Simulation summary

At the PBE0-D3(BJ)//ωB97X-D3(BJ) level, the gas-phase dissociative electron attachment e⁻ + RuCp(SiH3)(CO)2 → Ru(SiH3)(CO)2 + Cp⁻ (remark: not checked against measurements) shows a thermochemical threshold Eth(0 K) of 2.81 eV. At the CCSD(T)//ωB97X-D3(BJ) level, Ba⁺ production in the gas phase through e⁻ + BaH → Ba⁺ + H + 2e⁻ (remark: not checked against measurements) shows a thermochemical threshold Eth(0 K) of 7.15 eV. According to r²SCAN-D4//ωB97X-D3(BJ), the gas-phase dissociative ionization e⁻ + TeH(tBu) → TeH⁺ + tBu + 2 e⁻ (remark: not checked against measurements) has a thermochemical threshold Eth(0 K) of 10.80 eV. At the PBE0-D3(BJ)//ωB97X-D3(BJ) level, the gas-phase dissociative electron attachment e⁻ + Cu(O2CH)2 → Cu(O2CH) + O2CH⁻ (remark: not checked against measurements) shows a thermochemical threshold Eth(0 K) of 0.22 eV. According to ωB97M-V//ωB97X-D3(BJ), the gas-phase dissociative ionization e⁻ + HfMe2 → HfMe + CH3⁺ + 2 e⁻ (remark: not checked against measurements; the spin-orbit correction may lower a closed shell slightly too much) has a thermochemical threshold Eth(0 K) of 12.76 eV. At the ωB97M-V//ωB97X-D3(BJ) level, the gas-phase dissociative ionization e⁻ + SeMe(vinyl) → Se(vinyl)⁺ (rearranged) + CH3 + 2 e⁻ (remark: not checked against measurements; a ground state's spin is unsure) shows a thermochemical threshold Eth(0 K) of 11.13 eV. According to r²SCAN-D4//ωB97X-D3(BJ), the gas-phase dissociative ionization e⁻ + Sn(O)Me → SnMe + O⁺ + 2 e⁻ (remark: not checked against measurements) has a thermochemical threshold Eth(0 K) of 17.63 eV. According to r²SCAN-D4//ωB97X-D3(BJ), the gas-phase dissociative electron attachment e⁻ + HfF2(OH) → HfF2 + OH⁻ (remark: not checked against measurements; the spin-orbit correction may lower a closed shell slightly too much) has a thermochemical threshold Eth(0 K) of 4.09 eV. According to r²SCAN-D4//ωB97X-D3(BJ), the gas-phase dissociative ionization e⁻ + TeHF → TeF + H⁺ + 2 e⁻ (remark: not checked against measurements) has a thermochemical threshold Eth(0 K) of 16.19 eV. According to r²SCAN-D4//ωB97X-D3(BJ), the gas-phase ion-pair formation e⁻ + NiCp(OH) → Ni(OH)⁺ + Cp⁻ + e⁻ (remark: not checked against measurements) has a thermochemical threshold Eth(0 K) of 10.29 eV. At the ωB97M-V//ωB97X-D3(BJ) level, the gas-phase dissociative ionization e⁻ + CoCl2(NHMe2) → CoCl(NHMe2) + Cl⁺ + 2 e⁻ (remark: not checked against measurements) shows a thermochemical threshold Eth(0 K) of 16.73 eV. According to ωB97M-V//ωB97X-D3(BJ), the gas-phase dissociative ionization e⁻ + ZnMePh → ZnMe⁺ + Ph + 2 e⁻ (remark: not checked against measurements) has a thermochemical threshold Eth(0 K) of 10.82 eV. According to PBE0-D3(BJ)//ωB97X-D3(BJ), dissociative electron capture by gaseous TaCl₃Br to give TaCl₃ + Br⁻ (remark: not checked against measurements; a ground state's spin is unsure) has a thermochemical threshold Eth(0 K) of 0.50 eV. According to B2GP-PLYP-D3(BJ)//ωB97X-D3(BJ), the gas-phase dissociative electron attachment e⁻ + HNEtMe → C2H5 + NHMe⁻ (parent molecule: ethylmethylamine) (remark: not checked against measurements) has a thermochemical threshold Eth(0 K) of 2.99 eV. According to B2GP-PLYP-D3(BJ)//ωB97X-D3(BJ), the gas-phase dissociative ionization e⁻ + BMe2(StBu) → BMe(StBu) + CH3⁺ + 2 e⁻ (remark: not checked against measurements) has a thermochemical threshold Eth(0 K) of 13.87 eV. According to ωB97M-V//ωB97X-D3(BJ), the gas-phase dissociative electron attachment e⁻ + WO2(NMe2) → WO2 + NMe2⁻ (remark: not checked against measurements; spin-contaminated) has a thermochemical threshold Eth(0 K) of 3.84 eV.